First-principles data

When orthorhombic Rb2AgBr3 (Pnma, orthorhombic) is calculated with r2SCAN+rVV10, the electron mass (along b) is 0.31 m_e, the electron mass (along a) is 0.41 m_e and the electron mass (along c) is 0.43 m_e.

We ran r2SCAN on RbRh3S5 (C2/m) and found that its electron mass (at 10° from the normal to the ab plane) is 1.0 m_e, its electron mass (along b) is 1.4 m_e and its electron mass (at 10° from a) is 12 m_e.

We ran r2SCAN on orthorhombic LaAlO3 (Imma, orthorhombic) and found that its electron mass (along a) is 0.58 m_e, its electron mass (along c) is 0.67 m_e and its electron mass (along b) is 0.76 m_e.

When triclinic Ag3RuO4 (P-1, triclinic) is calculated with r2SCAN, the electron mass (at 24° from [111]) is 3.1 m_e, the electron mass (at 15° from [1−1−1]) is 4.5 m_e and the electron mass (at 3° from [01−1]) is 6.5 m_e.

When orthorhombic PtIn10S10 (Pbam, orthorhombic) is calculated with r2SCAN+rVV10, the electron mass (along c) is 0.082 m_e, the electron mass (along b) is 0.31 m_e and the electron mass (along a) is 0.44 m_e.

When triclinic Zn4NiSe5 (P1, triclinic) is calculated with r2SCAN, the electron mass (at 18° from the normal to the bc plane) is 1.6 m_e, the electron mass (at 15° from b) is 2.3 m_e and the electron mass (normal to the ab plane) is 28 m_e.

We ran r2SCAN on rhombohedral Na4BiSc3S8 (R-3m, rhombohedral) and found that its electron mass (in the ab plane) is 0.86 m_e and its electron mass (along c) is 1.7 m_e.

We ran r2SCAN on monoclinic SnGeF6 (C2/m, monoclinic) and found that its electron mass (along b) is 0.89 m_e, its electron mass (at 15° from c) is 0.93 m_e and its electron mass (at 15° from the normal to the bc plane) is 1.0 m_e.

We ran r2SCAN+rVV10 on tetragonal Fr2AsCl5 (I4mm, tetragonal) and found that its electron mass (in the ab plane) is 1.9 m_e and its electron mass (along c) is 1.9 m_e.

We ran r2SCAN+U on FeAlCrO4 (C2/c) and found that its electron mass (along b) is 0.74 m_e, its electron mass (normal to the bc plane) is 1.1 m_e and its electron mass (along c) is 1.7 m_e.

When triclinic C12H14O4S3 (P-1, triclinic) is calculated with r2SCAN+rVV10, the electron mass (at 4° from [11−1]) is 2.9 m_e, the electron mass (at 31° from [101]) is 6.0 m_e and the electron mass (at 21° from [1−1−1]) is 35 m_e.

When RbSrAs (P4/nmm) is calculated with r2SCAN+rVV10, the electron mass (in the ab plane) is 0.23 m_e and the electron mass (along c) is 0.34 m_e.